According to r2SCAN, Ca3C3Te (P-6m2) has an ab-plane effective electron mass of 2.1 m_0 and an electron effective mass along c of 0.57 m_0. According to r2SCAN, trigonal GeIKO<sub>6</sub> (P312) has an ab-plane effective electron mass of 0.55 m_0 and an electron effective mass along c of 1.2 m_0. At the r²SCAN+rVV10 level, monoclinic C<sub>3</sub>H<sub>7</sub>ClFN (P2<sub>1</sub>/c) shows a m<sub>e</sub>* (16° from a*) of 1.0 m_0, a conduction-band effective mass at 16° from the c axis of 1.3 m_0 and an electron effective mass m<sub>e</sub>* along the b direction of 4.1 m_0. At the r²SCAN+rVV10 level, trigonal Cl<sub>6</sub>CsSrY (P312) shows an ab-plane effective electron mass of 4.6 m_0 and an electron effective mass along c of 7.8 m_0.